{"compound": "ZnSnSb2", "space_group": "I-42d", "system": "Ge substituting for Sb, 1 in 16", "method": "LDA", "remark": "doubtful: it includes the strain energy of another functional's geometry", "substitution energy [eV]": 0.48}
{"compound": "MoPb2", "space_group": "P6422", "method": "revPBE", "remark": "doubtful: it includes the strain energy of another functional's geometry", "energy of formation [eV per atom]": 0.83}
{"compound": "SnGe4STe4", "space_group": "Cm", "system": "neutral Te vacancy (site 4 of 4), 30-atom cell", "method": "r2SCAN", "mean outward shift of the defect site's first shell of neighbours [Å]": -0.219, "largest shift of a host atom [Å]": 0.518}
{"compound": "FeNbSe4", "space_group": "Cm", "method": "LDA", "density of states at the Fermi level [states/eV per atom]": 0.369}
{"compound": "Cd3Zn3TeS2Se3", "space_group": "P31m", "method": "PBE0", "calculated widest gap near the Fermi level [eV]": 2.681, "calculated gap between filled and empty levels [eV]": 2.681}
{"compound": "Ti2SSe3", "space_group": "P3m1", "system": "As_{Se} (site 2 of 3), site fraction 1/12", "method": "r2SCAN+D3(BJ)", "density of states within about 0.4 eV of the Fermi level [states/eV per atom]": 0.276}
{"compound": "(110)-oriented β-thorium(IV) chloride surface", "system": "thickness t = 9.0 Å", "method": "r2SCAN", "calculated band gap [eV]": 4.11}
{"compound": "WMo2ReS8", "space_group": "Pm", "system": "nanosheet, 2-layer stack", "method": "PBEsol", "work function [eV]": 4.31}
{"compound": "TiGeSi2O8", "space_group": "Immm", "system": "neutral O vacancy (next to 2 Si and 1 Ti), 36-atom cell, from the pure elements", "method": "PBEsol", "defect formation energy [eV]": 5.90}
{"compound": "WMoO6", "space_group": "Pm", "system": "Ta substituting for W, 1 in 4", "method": "HSE06", "remark": "doubtful", "calculated widest gap near the Fermi level [eV]": 1.857}
{"compound": "TaSi4C5", "space_group": "P3m1", "system": "Ti substituting for Ta, 1 in 4", "method": "PBE", "density of states within about 0.4 eV of the Fermi level [states/eV per atom]": 0.184, "spin polarisation near the Fermi level [%]": 4.41, "net spin moment of the cell [μB]": 0.881, "largest spin moment on one atom [μB]": 0.282}
{"compound": "In3GaTe2Se2", "space_group": "P3m1", "method": "HSE06@PBE", "calculated gap between filled and empty levels [eV]": 0.000}
{"compound": "K2TaNbO6", "space_group": "P4/mmm", "system": "W substituting for Nb, 1 in 4", "method": "PBE", "lattice constant a [Å]": 4.017, "lattice constant c [Å]": 8.039, "mean distance from the doped site to its 6 nearest neighbours [Å]": 1.957, "change in volume per atom [%]": -0.580}
{"compound": "niobium oxide diiodide", "space_group": "P1", "system": "v_{O}^{0}, 32-atom simulation cell, with respect to the elemental phases", "method": "MACE-MPA-0+D3(BJ) (machine-learned potential)", "defect formation energy [eV]": 4.90}
{"compound": "stannous oxide", "system": "In_{Sn} in a sheet, x_In = 12.5%", "method": "PBEsol", "work function [eV]": 4.76}
{"compound": "MnZn", "space_group": "Pm-3m", "system": "(110) surface, 6.2 Å film", "method": "LDA", "remark": "doubtful: it includes the strain energy of another functional's geometry", "surface energy [J/m²]": 2.17}